r2SCAN meta-GGA gives Pd₂Fe (I4₁/amd, no. 141) a maximum magnetic moment on an individual atom of 3.42 μ_B, a net magnetization of 1.09 T, an absolute value of the spin polarization at EF of 61 % and a magnetic energy difference ΔE = E_other − EFM (lowest-energy other order) of 45 meV per magnetic atom.
r2SCAN+U+rVV10 predicts that iron oxychloride (Pmmn, no. 59) has a maximum magnetic moment on an individual atom of 3.89 μ_B, a net magnetization of 0.00 T and a magnetic energy difference ΔE = E_other − EFM (lowest-energy other order) of -112 meV per magnetic atom.